- clean Au(111) surface, Cl atom (bonded to 3 Au of the surface) of the adsorbed product of the step MoO2Cl2 → MoO2Cl* + Cl*, coverage = 0.86/nm2: r²SCAN on r²SCAN+rVV10 geometries (remark: the real surface's full reconstruction is left out; the product may have lower forms) Bader atomic charge q(Cl) in the electronic ground state -0.41 e, Cl Bader charge (core-hole state, incl. hole charge) 0.03 e, adsorbate Bader electron gain in the core-hole state (overstates charge transfer) 0.61
- H-decorated Al vacancy near the interface of amorphous Al₂O₃ on amorphous InGaZnO₄, distance from interface 1 into the amorphous Al₂O₃: 1.8 Å: HSE06 (remark: one site in one model; includes a wider rearrangement of the stack; not checked against measurements) detachment energy of hydrogen as a free atom, with the charge state staying at -2 5.39 eV, binding energy of H relative to a free H atom (positive if bound), Fermi level at the CBM of amorphous InGaZnO₄ 3.78 eV
- gas-phase silylation Ru(CH₂CHCH₂)₂(COD) + Si₂H₆ → Ru(CH₂CHCH₂)(SiH₃)(COD) + SiH₃CH₂CHCH₂, cod: 1,5-cyclooctadiene: transition-state theory with Eckart tunneling on ωB97M-V//ωB97X-D3(BJ) (remark: not checked against measurements; part of the path wasn't followed, so the barrier may be higher; a far lower saddle may exist; another path may be far faster) log10(k∞/k_coll) at 100 °C -20.2, log10(k∞/k_coll) at 200 °C -17.0, log10(k∞/k_coll) at 300 °C -14.8, log10(k∞/k_coll) at 400 °C -13.3
- amorphous Ga-Zn oxide (Ga:Zn = 1:2), Zn atom (bonded to 4 O at 1.87 to 2.06 Å), defect-free, quenched sample 4: r²SCAN with semicore states (remark: such values missed their lab check; a learned potential made the glass) ⁶⁷Zn quadrupole coupling constant (C_Q) -24.1 MHz
- the reaction CH2CHCH2* → CH2CCH2* + H* on Si-terminated NiSi2(111) precovered with 15.6 Ni per nm², 1.15 nm² cell: RPBE//rev-vdW-DF2 activation energy (Ea) relative to the adsorbed reactant state 1.26 eV, Ea of the reverse step, with the products adsorbed apart as the reference 0.26 eV, difference in gas-referenced transition-state energy between the covered and clean surfaces (covered − clean) 0.13 eV
- SnS₂/Al₂Se₃ heterobilayer with polar α-In₂Se₃-type Al₂Se₃, 1×1 on 1×1 supercell, polar layer strained to match, polarization pointing away from SnS₂, which sits on the sixfold-coordinated side: rev-vdW-DF2 (remark: not checked against measurements) calculated bandgap 1.1 eV
- hydroxylated α-Al2O3(0001), with 15.3 bridging OH per nm², band of the symmetric Si-C stretch of CH3 bonded to Si (one mode per cell) at the reacting site after the step O-H* + SiMe2(NMe2)2 → O-SiMe2(NMe2)* + HNMe2, 1.4 nm² cell: r²SCAN+rVV10 (remark: such values missed their lab check in r2SCAN+rVV10; the product may have lower forms) wave number (harmonic) 682 cm-1, harmonic frequency with H replaced by D 603 cm-1
- amorphous In-Zn-O with In:Zn = 1:2, O atom (bonded to 2 In and 2 Zn; to 2 In and 1 Zn without the defect; 3.90 Å from the defect) at an O vacancy holding two H (charge 0; as two H on metals; the missing O was bonded to 2 In and 1 Zn; nearest metals Zn at 1.8 Å, In at 1.9 Å, In at 2.4 Å, In at 3.1 Å and Zn at 3.6 Å): LAK on r²SCAN geometries (remark: such values missed their lab check; a learned potential made the glass) ¹⁷O QCC (C_Q) 2.70 MHz
- thermal ALD of ScSi on Sc/Si-terminated ScSi(010) (axes c < a < b) from Sc(Me-amd)Cp2, then Si3H8, doses: 10 Pa for 2 s then 100 Pa for 10 s, with 5 s purges, Me-amd: N,N'-dimethylacetamidinate: a mean-field microkinetic model on optB88-vdW//rev-vdW-DF2 (worse than guessing on published processes) (remark: this model missed its lab check; the model has no silicide that is richer in Si; the precursor already loosens a ligand as it lands; the model has no sink for the precursor's carbon, so any that stays limits growth; no growth of ScSi, with solid SiC favoured; that may be false, as this functional puts deposition too far uphill) net Sc deposition per ALD cycle at 100 °C 0.00 atoms/nm², net Sc deposition per ALD cycle at 200 °C 0.00 atoms/nm², net Sc deposition per ALD cycle at 300 °C 0.00 atoms/nm², net Sc deposition per ALD cycle at 400 °C 0.00 atoms/nm²
- single W adatom on Ru(0001) with Ge in a quarter of its top layer: r²SCAN+rVV10 (remark: this method missed its lab check on metal adatoms; the slab's magnetism may be an artefact; the added element's arrangement is assumed) ΔE_ads from the free atom (negative = exothermic) -6.009 eV
- non-crystalline Na₂Si₂O₅, one H2 molecule: r²SCAN+rVV10 (remark: not checked against measurements; a learned potential made the glass) ΔE_sol (free gas → lowest-energy site, negative if exothermic, median over 5 cells) -0.17 eV, incorporation energy with zero-point correction at the most stable site (from the free gas, negative if exothermic, median over 5 cells) -0.03 eV
- CH₃CH(CH₃)NCHCH₃ surface species on NiSi(010) with Ni and Si in the outermost layer (axis lengths b < a < c): detailed balance with unit sticking on r²SCAN+rVV10//rev-vdW-DF2 (remark: the same calculation in rev-vdW-DF2 missed its lab check on binding energies) log10(k_des/s⁻¹) at 200 °C -7.6, log10(k_des/s⁻¹) at 300 °C -3.0, log10(k_des/s⁻¹) at 400 °C 0.3
- monoclinic ZrO2 in P21/c, Li on Zr's site, charge -2, spin 1/2, about C1 symmetry, nucleus: Li with 5 O at 1.93 to 2.29 Å, part of the defect, 2.18 Å from the atom with the most spin: HSE06 (remark: this charge is never the stable one) ⁷Li isotropic hyperfine coupling constant -1.72 MHz, anisotropic ⁷Li hyperfine constant b (A∥ = a + 2b) 2.20 MHz, ⁷Li quadrupole coupling constant (QCC) -0.08 MHz, N↑ − N↓ in the atom's Voronoi cell -0.003 electrons
- Ti_i in amorphous TiB₂, relaxation started from the biggest holes in the network, averaged over sites: r²SCAN (remark: a learned potential made the glass) net Bader charge on Ti at the saddle point of the lowest-barrier jump 1.22 e, atomic volume of Ti from Bader analysis, saddle point of the easiest hop 10.0 Å³, magnetic moment of Ti at the saddle point of the lowest-barrier hop 0.2 μ_B, nearest-neighbor distance of Ti at the saddle point of the lowest-barrier hop 2.14 Å
- amorphous Ga-Zn-O with Ga:Zn = 2:1, Ga atom (bonded to 4 O; 3.66 Å from the defect) at an O vacancy (charge +2; the missing O was bonded to 3 Ga; nearest metals Ga at 2.7 Å, Ga at 2.7 Å, Ga at 3.3 Å, Zn at 3.3 Å and Ga at 3.3 Å): LAK on r²SCAN geometries (remark: such values missed their lab check; a learned potential made the glass; the sign means little, as η is near 1) ⁷¹Ga QCC (C_Q) -14.5 MHz
- dissociation of SiCl₃N(C(CH₃)(NCH₃))(CH₃)* into SiCl₂N(C(CH₃)(NCH₃))(CH₃)* and Cl* on Co/Si-terminated CoSi₂(110): RPBE//rev-vdW-DF2 (remark: not checked against measurements; a lower, chelated state may have been missed) ΔE_rxn (species adsorbed separately) -0.47 eV
- Ir(111), with a quarter layer of O in fcc hollows (2×2), surface O atom (bonded to Ir, and to Si of the adsorbate; 0.8 Å above the adsorbate-free surface's top heavy atom) beside reacted SiMe2Cl2 (split into C2H6ClSi (on Ir and O) and Cl (on Ir)), coverage 0.98 per nm²: RPBE ΔSCF on r²SCAN+rVV10 geometries (remark: its lab check passed, but had no case like this; other products may be lower) O 1s core-level binding energy (CLBE, Fermi-level reference, aligned to one measured peak) 529.58 eV
- orthorhombic (Pca2_1) Hf₀.₅Zr₀.₅O₂(111) ferroelectric capacitor with Ru(0001) electrodes at zero bias, 6 cation planes thick, ordered alloy, hcp Ru strained to fit the film, abrupt single-domain model, polarization counted from cubic fluorite, with Sc in place of all the outermost cations and 1/2 O removed for each outermost cation at its top interface, polarized away from the top interface, at the interface that the polarization points toward: r²SCAN+rVV10 (remark: not checked against measurements) interlayer spacing between the last cation layer of the film and the first electrode layer 2.82 Å, vertical buckling in the electrode's terminating layer at the interface 0.16 Å, QTAIM charge per unit area on the closer half of the electrode -0.66 e/nm², average Bader charge per O atom in the film's outermost O layer -1.27 e, largest outward offset of the film's O from its terminal cation layer 0.81 Å
- the gas-phase ligand exchange RuCl4 + Si2H6 → RuHCl3 + SiH3SiH2Cl: transition-state theory with Eckart tunneling on PW6B95-D3(BJ)//ωB97X-D3(BJ) (ωB97X-V for some structures) (remark: not checked against measurements; a ground state's spin is unsure; a lower saddle may exist) log₁₀[k∞(100 °C)/(cm³ molec⁻¹ s⁻¹)] -21.3, log₁₀[k∞(200 °C)/(cm³ molec⁻¹ s⁻¹)] -19.8, log₁₀[k∞(300 °C)/(cm³ molec⁻¹ s⁻¹)] -18.7, log₁₀[k∞(400 °C)/(cm³ molec⁻¹ s⁻¹)] -18.0
- freestanding Hf₀.₅Zr₀.₅O₂ membrane with (1̄11) faces and 6 cation layers, derived from the monoclinic P21/c polymorph, Hf and Zr in alternate planes, with 2 H2O taken up on each face, doped with 1 Si for Hf per 44 Å² cell, dopants in the second cation layer at the face with the higher vacuum level before doping: PBEsol on r²SCAN+rVV10 geometries (remark: the same calculation in r2SCAN+rVV10 missed its lab check) dopant segregation energy referenced to the film's central layers (negative when segregation is favoured) -0.352 eV per Si
- amorphous SiO₂ bearing 4.1 fluorine atoms per square nanometer, surface O atom (bonded to 2 Si, and to Hf of the adsorbate; 2.0 Å below the adsorbate-free surface's top heavy atom; one of 2 alike) beside intact adsorbed HfF4, coverage = 0.69/nm2: r²SCAN ΔSCF on r²SCAN+rVV10 geometries (remark: its lab check passed, but had no case like this; one small patch, and a learned potential made the glass; the surface is metastable, as it has a lower form) O 1s BE (vs. E_vac of the adsorbate-free surface, one-point calibration to experiment) 539.20 eV, O 1s core-level shift with respect to the substrate line 0.40 eV, O 1s initial-state shift vs. the substrate line 0.57 eV, O 1s final-state shift vs. the substrate line -0.17 eV
- 4H-SiC, complex of Ga on the Si site and Ti on the Si site, 4H polytype, charge 0, spin 1/2, on the hexagonal site of Si and the quasi-cubic site of Si, about Cs symmetry, nucleus: C with 3 Si at 1.85 to 1.88 Å and 1 Ga at 2.02 Å, with the most spin, mean of 2 alike: r²SCAN on HSE06 geometries (remark: probably depends on the cell's size; in a test radical the isotropic part was over 25% off the all-electron value) isotropic ¹³C hyperfine coupling constant 18.7 MHz, b(¹³C) (where A∥ = a + 2b) 13.5 MHz
- ordered Hf₀.₅Zr₀.₅O₂ in Pc, #7, complex of N on the O site and Sr on the Hf site, polar orthorhombic phase, Hf and Zr in alternate (001) planes, charge +2, at a 3-fold site of O, C1 symmetry, local vibrational mode: the highest of 2: r²SCAN (remark: its lab check passed, but had no case like this) wave number within the harmonic approximation 1141 cm-1, localised-mode wavenumber in the harmonic approximation for ¹⁵N rather than ¹⁴N on the defect's N site 1119 cm-1
- wurtzite AlN in P63mc, Si on Al's site next to Zr on Al's site, in its lowest form at each charge: r²SCAN (remark: the pair may not be bound; not checked against measurements) relaxation volume in charge state +2 with the Fermi level at the valence band maximum 5.9 Å³, relaxation volume for q = +2, EF at the CBM 19.4 Å³, strain derivative of the defect formation energy, dE_f/dε, for biaxial tension in the (001) plane, q = +2, EF at the VBM 22 meV/%, strain sensitivity of the defect formation energy under [100] uniaxial tensile stress, signed minimum over orientations (q = +2, Fermi level at VBM) -10 meV/%, max ∂E_form/∂ε for [100] uniaxial stress, tension positive, maximum taken over orientations, charge state q = +2, εF = VBM 17 meV/%
- ZrO₂ (tetragonal, P42/nmc, (100) orientation) between the N-terminated (111) faces of two TiN electrodes shorted together, 8 cation planes, clamped to the polar-phase lattice, pseudocubic indexing, fourfold axis in-plane along the polar phase's long axis, rock-salt TiN electrodes lattice-matched to the film, ideally abrupt, monodomain: LDA on r²SCAN+rVV10 geometries (remark: the same calculation in HSE06 missed its lab check; an electrode reconstructed) (φn,top + φn,bottom)/2 1.54 eV, hole barrier height averaged over both interfaces 2.46 eV
- h-BN in P6₃/mmc, #194, B on the N site, at the measured lattice, charge +1, spin 1/2, about C1 symmetry, nucleus: B with 3 N at 1.44 to 1.47 Å, 4.14 Å from the atom with the most spin: HSE06 (remark: the state is in doubt) e²qQ/h for ¹¹B 3.62 MHz, η_EFG 0.13, N↑ − N↓ in the atom's Voronoi cell 0.010 electrons, s-orbital spin population in the atom's PAW sphere 0.002 electrons, p contribution to the site's PAW-sphere spin magnetisation 0.007 electrons
- EtOH adsorbed on Cu(100), with half a layer of Cl in fourfold hollows (c(2×2)), non-dissociative adsorption, θ = 0.99 nm⁻²: vdW-DF2 (remark: not checked against measurements) ΔE_ads (negative means binding) -0.29 eV
- gaseous SiF3(NHtBu), name: (tert-butylamino)trifluorosilane: CCSD(T)//ωB97X-D3(BJ) (remark: not checked against measurements; the ion is at best metastable; a dipole-bound anion wouldn't show in this basis) adiabatic electron affinity -0.93 eV
- periclase (MgO), interstitial O, total magnetic moment 1 μB for q = +1 and 0 μB for q = 0: HISS configuration coordinate displacement ΔQ for the +1/0 transition 1.91 amu^½ Å, maximum atomic displacement between charge states +1 and 0 0.24 Å
- amorphous In-Ga-O with In:Ga = 2:1, O atom (neighbours Ga at 1.82 Å (which has 4 O), In at 2.07 Å (6 O), In at 2.19 Å (5 O)), lower-energy rearrangement of defect-free quenched sample 4, with a broadening of 1 eV, photon energies calibrated to the peak measured for ZnO: r²SCAN with half a core hole (remark: not checked against measurements; a learned potential made the glass) O K-edge XAS peak cross-section (1st of 4 peaks) 1.16 Mb, σ_peak (O K-edge, 2nd of 4 peaks) 0.89 Mb, maximum cross-section of the 3rd of 4 peaks in the O K-edge absorption spectrum 0.93 Mb, maximum cross-section of the 4th of 4 peaks in the O K-edge absorption spectrum 0.54 Mb
- orthorhombic TiSi in Pnma, #62, vacancy-mediated Co diffusion, on the Ti site, paired with a V_Ti, axes b < c < a, rich limits from the pure elements or spontaneous vacancy formation, competing phases ignored: PBEsol on r²SCAN geometries (remark: the same calculation in r2SCAN missed its lab check; diffusion in real samples may be far faster) diffusion activation energy at the equilibrium vacancy concentration under Ti-rich conditions 6.26 eV, diffusion activation energy at the equilibrium vacancy concentration under Si-rich conditions 4.55 eV
- InGaZnO4 (R3m) with Ge on 4% of the In sites (4.9×10²⁰ cm⁻³), crystal with Ga and Zn in separate layers, periodic array of neutral dopants, at the undoped r2SCAN lattice, no spin-orbit coupling: LAK on r²SCAN geometries (remark: not checked against measurements) Fermi level position above the CBM 0.759 eV